Simulation summary

[r²SCAN+rVV10] HfPt2S6 (space group C2/m): net magnetic moment = 0.00 μB/atom
[r²SCAN] MgZnAsI (space group P3m1): net magnetic moment = 0.00 μB/atom
[r²SCAN] TaLaO4 (space group Pna21): net magnetic moment = 0.00 μB/atom
[r²SCAN+rVV10] BaCsP (space group Pnma): net magnetic moment = 0.00 μB/atom
[r²SCAN] Ga2CuAsS2 (space group I-4m2): net magnetic moment = 0.00 μB/atom
[r²SCAN] Cu3Ge2Sb (space group P63/mmc): net magnetic moment = 0.00 μB/atom
[r²SCAN] Ca6SiBi2 (space group P21/c): net magnetic moment = 0.00 μB/atom
[r²SCAN] Co4Hf3MgSb4 (space group P-43m) (remark: the magnetic order is undecided): net magnetic moment = 0.13 μB/atom